Computed values

trigonal In<sub>3</sub>B<sub>5</sub>N<sub>8</sub> (space group P3m1) by LDA => volume per atom 11.0 Å³/atom
Mg2CdZnO4 (space group P4/mmm) by PBEsol => a-axis lattice constant 4.402 angstrom, c 4.402 angstrom, calculated density 5.653 g/cm³, mean nearest-neighbour distance 2.201 angstrom